Computed values

[r2SCAN meta-GGA] Al3Sc (space group Pm-3m), L12 structure, under a constant hydrostatic pressure of 4 GPa, in tension along [111], other stresses relaxed, stress and strain counted from the hydrostatic state (remark: past the first instability in r2SCAN): min. Al-Al distance at max. stress (neighbors defined at zero strain) = 2.8 angstrom, length of the longest original Al–Al bond at the stress maximum = 3.23 angstrom, minimum Al–Sc distance at maximum stress among atoms that are neighbors in the unstrained crystal = 2.8 angstrom, largest separation of initially neighbouring aluminum and scandium atoms at the highest stress reached = 3.23 angstrom